First-principles data

Task: estimate the r2SCAN meta-GGA result for orthorhombic IrGe [Pnma] (temp. 600 K) (remark: metallic, and in good metals electrons carry most of the heat; by r2SCAN, their part is 21 W/(m K) at 300 K; the lattice part leaves out scattering by electrons, so may be too high).
Answer: lattice thermal conductivity κ_L in the a direction 2.7 W/(m K), lattice thermal conductivity along the b axis 1.4 W/(m K) and c-axis lattice thermal conductivity 2.2 W/(m K)

Task: estimate the r2SCAN meta-GGA result for hexagonal NaSm3GeS7 [P63].
Answer: electron polaron coupling constant α 1.68, electron polaron stabilization energy 55 meV, polaron effective mass m*_p (electron) 1.1 m0, Fröhlich polaron coupling constant for holes 2.24, polaronic binding energy of a hole 74 meV and effective mass of the hole polaron 2.2 m0

Task: estimate the r2SCAN meta-GGA result for monoclinic BaNi2S4 [P21/m].
Answer: rms atomic displacement of barium per Cartesian direction at 298 K 0.105 Å, rms atomic displacement of nickel per Cartesian direction at 298 K 0.087 Å and rms atomic displacement of sulfur per Cartesian direction at 298 K 0.093 Å

Task: estimate the r2SCAN meta-GGA result for orthorhombic SnO [Pca21] (remark: signs depend on the cell's orientation).
Answer: SHG coefficient d33 10.4 pm/V, SHG coefficient d31 -1.64 pm/V and SHG coefficient d32 0.18 pm/V

Task: estimate the r2SCAN meta-GGA result for tetragonal AgCu2NbSe4 [P-42m].
Answer: refractive index n_⊥ for polarisation normal to c 2.614 and refractive index for light polarized along the c axis 2.469

Q: What does r²SCAN+U and HSE06 give for monoclinic ZrVSi2O7 [C2]?
A: The elastic modulus c11 is 285 GPa, the elastic modulus c12 is 94.6 GPa, the elastic modulus c13 is 117 GPa, the elastic modulus c22 is 218 GPa, the elastic modulus c23 is 138 GPa and the elastic modulus c33 is 241 GPa.

Task: estimate the r²SCAN+rVV10 and r²SCAN result for rhombohedral SiP2S6 [R3].
Answer: position of the strongest Raman peak 384 cm^-1, percentage contribution of the strongest mode to the total integrated Raman intensity 48, absolute Raman scattering efficiency of the strongest line 2900 ×10⁻⁹ per cm per sr, Raman scattering efficiency dS/dΩ summed over all modes 6100 ×10⁻⁹ per cm per sr and orientationally averaged clamped-ion permittivity 6.49

Task: estimate the r2SCAN meta-GGA result for trigonal BaSiTeO6 [P312] (remark: signs depend on the cell's orientation).
Answer: piezoelectric constant d14 -5.4 pC/N and piezoelectric constant d22 -2.2 pC/N

Q: What does r²SCAN + SOC give for p-type carriers in tetragonal Ba2Sc2O5 [P4/mmm]?
A: The Seebeck coefficient at 900 K and a carrier concentration of 1e+18 cm⁻³ is 766 uV/K, the Seebeck coefficient at 900 K and a carrier concentration of 1e+19 cm⁻³ is 568 uV/K, the Seebeck coefficient at 900 K and a carrier concentration of 1e+20 cm⁻³ is 371 uV/K and the Seebeck coefficient at 900 K and a carrier concentration of 1e+21 cm⁻³ is 188 uV/K.

Q: What does HSE06 hybrid DFT give for the O 1s photoelectron line of orthorhombic GdAlO3?
A: The binding energy E_B (E_VBM = 0) is 526.54 eV.

Task: estimate the r²SCAN and r²SCAN+rVV10 result for orthorhombic ScInS3 [Cmc21] (remark: signs depend on the cell's orientation).
Answer: bare electronic contribution to r33 1.41 pm/V, bare electronic contribution to r23 -0.65 pm/V, bare electronic contribution to r51 -1.52 pm/V, bare electronic contribution to r13 -1.61 pm/V and bare electronic contribution to r42 -0.47 pm/V

Task: estimate the r2SCAN meta-GGA result for monoclinic Ba4Cu2O7 [P21/c].
Answer: rms atomic displacement of barium per Cartesian direction at 298 K 0.082 Å, rms atomic displacement of copper per Cartesian direction at 298 K 0.073 Å and rms atomic displacement of oxygen per Cartesian direction at 298 K 0.095 Å

Task: estimate the r²SCAN+rVV10 result for monoclinic TaCl4 [C2/m] (temp. 300 K).
Answer: median group velocity of heat-carrying phonons along the direction of highest thermal conductivity 2.6 km s⁻¹ and median relaxation time of heat-carrying phonons along the highest-κ direction 6.7 ps

Task: estimate the r²SCAN + SOC result for mobile electrons in monoclinic Sr2Sb2O2Se3 [C2/m] (remark: The undoped crystal's own electrons and holes change the coefficient by 10 μV/K or more up to 10¹⁸ per cm³ at 900 K, and the second set's often at heavier doping and lower temperature too. Those values hang on the gap, and on giving electrons and holes the same relaxation time. r2SCAN usually makes a gap too narrow. HSE06 gives these bands a gap of 1.12 eV).
Answer: Seebeck coefficient at 600 K and a carrier concentration of 1e+18 cm⁻³ -594 uV/K, Seebeck coefficient at 600 K and a carrier concentration of 1e+19 cm⁻³ -398 uV/K, Seebeck coefficient at 600 K and a carrier concentration of 1e+20 cm⁻³ -214 uV/K and Seebeck coefficient at 600 K and a carrier concentration of 1e+21 cm⁻³ -80 uV/K

Q: What does r²SCAN + SOC give for tetragonal Ca4Bi2O [I4/mmm] (remark: The undoped crystal's own electrons and holes change the coefficient by 10 μV/K or more up to 10¹⁸ per cm³ at 900 K, and the second set's often at heavier doping and lower temperature too. Those values hang on the gap, and on giving electrons and holes the same relaxation time. r2SCAN usually makes a gap too narrow. HSE06 gives these bands a gap of 0.87 eV)?
A: The undoped electrical conductivity over relaxation time along the a axis at 300 K is 4.1e-06 ×10¹⁸ per Ω m s, the undoped electrical conductivity over relaxation time along the a axis at 600 K is 0.0068 ×10¹⁸ per Ω m s, the undoped electrical conductivity over relaxation time along the a axis at 900 K is 0.10 ×10¹⁸ per Ω m s, the σ_c/τ (undoped, 300 K) is 1.4e-06 ×10¹⁸ per Ω m s, the σ_c/τ (undoped, 600 K) is 0.0027 ×10¹⁸ per Ω m s and the σ_c/τ (undoped, 900 K) is 0.042 ×10¹⁸ per Ω m s.

Task: estimate the r²SCAN+rVV10 result for Mg4Te3Se [R3m] (at 300 K).
Answer: lattice thermal conductivity κ_L in the a direction 9.9 W/(m K), lattice thermal conductivity along the b axis 9.9 W/(m K) and c-axis lattice thermal conductivity 7.9 W/(m K)

Q: What does r²SCAN + SOC give for electrons in moganite (SiO2) [C2/c]?
A: The Seebeck coefficient at 900 K and a carrier concentration of 1e+18 cm⁻³ is -548 uV/K, the Seebeck coefficient at 900 K and a carrier concentration of 1e+19 cm⁻³ is -351 uV/K and the Seebeck coefficient at 900 K and a carrier concentration of 1e+20 cm⁻³ is -166 uV/K.

Task: estimate the r2SCAN meta-GGA result for monoclinic AgGaSeS [Cc].
Answer: maximum thickness-shear-mode (TSM) coupling coefficient k² 4.3 %, largest effective transverse piezoelectric coefficient of a clamped film 0.38 C/m² and largest energy harvesting figure of merit e_31,f²/ε 1.7 GPa

Q: What does r²SCAN + SOC give for trigonal K2PdC2 [P-3m1]?
A: The Seebeck coefficient S (undoped, DOS scattering, 900 K) is -727 uV/K.

Q: What does r²SCAN + SOC give for electrons in CdCN3H6I3 [Cc]?
A: The max. power factor/τ (Seebeck magnitude ≥ 100 μV/K, T = 300 K) is 2.8 ×10¹⁰ W/(m K² s) and the max. power factor/τ (Seebeck magnitude ≥ 100 μV/K, T = 600 K) is 10 ×10¹⁰ W/(m K² s).

Task: estimate the r2SCAN meta-GGA result for SrCu2(TeO3)2Cl2 [P21] (at 600 K).
Answer: median mean free path of heat-carrying phonons 11 nm, median group speed of heat-conducting phonon modes 2.1 km s⁻¹ and median lifetime of the phonons responsible for heat conduction 5.0 ps

Q: What does r2SCAN meta-GGA give for La3AgSiSe7 [P63] (at 300 K)?
A: The cubic anharmonicity of the forces at classical thermal amplitudes as a percentage of the harmonic term is 18, the four-phonon scattering as a percentage of all scattering of heat-carrying phonons is 8 and the off-diagonal contribution to lattice thermal conductivity in percent is 13.

Task: estimate the r²SCAN + SOC result for electrons in Bi2In2Se5 [P-3m1] (remark: The undoped crystal's own electrons and holes change the coefficient by 10 μV/K or more up to 10²¹ per cm³ at 300 K, up to 10²¹ at 600 K and up to 10²¹ at 900 K, and the second set's often at heavier doping and lower temperature too. Those values, of which some even have their sign reversed, hang on the overlap, and on giving electrons and holes the same relaxation time. r2SCAN can close a real gap. HSE06 gives these bands no gap).
Answer: Seebeck coefficient at 600 K and a carrier concentration of 1e+18 cm⁻³ 3 uV/K, Seebeck coefficient at 600 K and a carrier concentration of 1e+19 cm⁻³ 3 uV/K, Seebeck coefficient at 600 K and a carrier concentration of 1e+20 cm⁻³ -2 uV/K and Seebeck coefficient at 600 K and a carrier concentration of 1e+21 cm⁻³ -40 uV/K

Task: estimate the HSE06 hybrid DFT result for Cu(BF4)F [C2/c].
Answer: electronic part of the relative permittivity (ε_el) 1.96, refraction index 1.40, optical anisotropy Δn 0.070, reflectivity below the band gap 0.028 and high-frequency polarizability α_∞ 4.95 Å³ per formula unit